- WNb3S8 [P-6m2, no. 187], +2% biaxial strain in (0001), no Poisson relaxation: DFT-LDA (remark: doubtful) density of states within about 0.4 eV of the Fermi energy 0.529 states/eV per atom